[GGA-PBEsol] NiAs-type CuSn: phonon resistivity ρph perpendicular to c at room temperature = 5.002 μΩ cm, phonon-induced electrical resistivity in the c direction at room temperature = 6.702 μΩ cm, electron-phonon coupling parameter = 0.319, electronic mean free path ℓ at room temperature = 17.05 nm